Computed values

CsAuC2 (space group P4/mmm), (110)-oriented surface, t_film = 16.7 Å by HSE06 => mean NN distance 1.971 Å, extent of the slab's atomic coordinates along the surface normal 13.61 Å, min. internuclear distance 1.235 Å
alpha-tantalum hemicarbide, Re_Ta, 1/18 substitution by AM05 (remark: doubtful: it includes the strain energy of another functional's geometry) => substitution energy 1.2 eV
CoNi5 (space group Cmmm), (010) surface, 10.4 Å film by HSE06 (remark: doubtful: the run may have ended in a false, metastable or unconverged electronic or spin state) => N(E) within ~0.2 eV of E_F 0.309 states/eV per atom, spin polarization near the Fermi level -5.43 %, highest spin magnetic moment among all atomic sites 2.146 μ_B
Ba2PN3 (space group P-1), (001)-oriented surface, t_film = 18.8 Å by r2SCAN => ionisation energy 3.2 eV